Calculated properties

| compound | space group | system | method | theoretical band-gap energy [eV] |
|---|---|---|---|---|
| Pb2STe | R3m | - | PBE | 0.7 |
| CuScSiO4 | I212121 | at 3 GPa | HSE06 | 3.0 |